Calculated properties

According to HSE06 ΔSCF on r2SCAN+rVV10 geometries, a C atom (in C7H12NOZr; bonded to H, 2 C and Zr; one of 5 alike) of the adsorbed product of the step O-Zr(C5H5)(NMe2)2* + H2O → O-Zr(C5H5)(NMe2)(OH)* + HNMe2 (earlier: ZrCp(NMe2)3 binds at O-H and loses NMe2 as HNMe2) on hydroxylated m-HfO2(-111) with terminal and bridging OH coverages of 2.3 and 2.3 nm⁻² (surface concentration Γ = 0.76 nm⁻²) (remark: its lab check passed, but had no case like this; the product may have lower forms) has a C 1s core-level binding energy (CLBE, from the surface's pre-adsorption vacuum level, aligned to one measured peak) of 290.01 eV.
At the PBEsol ΔSCF on r2SCAN+rVV10 geometries level, a C atom (in C4F5; bonded to 2 F and C; C-F 1.31 Å, C-C 1.33 Å) of reacted hexafluorobutadiene (split into C4F5 (on Si) and F (on Si)) on Si(100)-(2×1) with two F atoms per dimer, one at each end (surface concentration Γ = 0.85 nm⁻²) (remark: its lab check passed, but had no case like this; other products may be lower) shows a C 1s core-level binding energy (CLBE, from the surface's pre-adsorption vacuum level, aligned to one measured peak) of 294.73 eV.
According to HSE06 ΔSCF on r2SCAN+rVV10 geometries, a C atom (in C5H7O2, which has no bond to the surface; bonded to 3 H and C; one of 2 alike) of reacted acetylacetone (enol) (split into C5H7O2 (with no bond to the surface) and H (on O)) on hydroxylated MgO(111) surface with 13.1 bridging OH groups per nm² (surface concentration Γ = 1.09 nm⁻²) (remark: other products may be lower) has a C 1s core-level binding energy (CLBE, from the surface's pre-adsorption vacuum level, aligned to one measured peak) of 288.68 eV.
At the PBEsol ΔSCF on r2SCAN+rVV10 geometries level, a C atom (in C6H14O3V; bonded to H, O and 2 C; one of 2 alike) of the adsorbed product of the step O-H* + VO(OiPr)3 → O-VO(OiPr)2* + iPrOH on hydroxyl-covered (0001) face of alpha-Al2O3 bearing 15.3 bridged OH groups per square nanometre (surface concentration Γ = 0.73 nm⁻²) (remark: its lab check passed, but had no case like this; the product may have lower forms) shows a C 1s core-level binding energy (CLBE, from the surface's pre-adsorption vacuum level, aligned to one measured peak) of 291.21 eV.
At the r2SCAN ΔSCF on r2SCAN+rVV10 geometries level, a C atom (bonded to H, 2 C and Ru; one of 7 alike) of intact adsorbed Ru(EtCp)2 on clean (10-10) surface of AlN (surface concentration Γ = 0.59 nm⁻²) (remark: its lab check passed, but had no case like this; partly dissociated, with a bond stretched by over 18%) shows a C 1s core-level binding energy (CLBE, from the surface's pre-adsorption vacuum level, aligned to one measured peak) of 289.36 eV.
At the r2SCAN ΔSCF on r2SCAN+rVV10 geometries level, a C atom (bonded to 2 C and F) of intact adsorbed hexafluorobutadiene on bare (0001)-oriented β-Si3N4 surface (surface concentration Γ = 0.67 nm⁻²) (remark: its lab check passed, but had no case like this; the surface is metastable, as it has a lower form; at best metastable, as a reacted form is lower; less sure, as electrons probably drifted into a level that the hole pulls down) shows a C 1s core-level binding energy (CLBE, from the surface's pre-adsorption vacuum level, aligned to one measured peak) of 293.56 eV.
At the r2SCAN ΔSCF on r2SCAN+rVV10 geometries level, a C atom (in C2H5; bonded to 2 H and C, and to 2 Cu of the surface) of the adsorbed product of the step ZnEt2 → ZnEt* + Et* on bare Cu(100) slab (surface concentration Γ = 0.99 nm⁻²) (remark: its lab check passed, but had no case like this; the product may have lower forms) shows a C 1s core-level binding energy relative to EF (calibrated against one experimental peak) of 283.40 eV.
According to RPBE ΔSCF on r2SCAN+rVV10 geometries, a C atom (bonded to 3 H and O; one of 3 alike) of intact adsorbed Si(nPr)(OMe)3 on bare Ru(0001) slab (surface concentration Γ = 0.63 nm⁻²) (remark: its lab check passed, but had no case like this) has a C 1s core-level binding energy relative to EF (calibrated against one experimental peak) of 286.34 eV.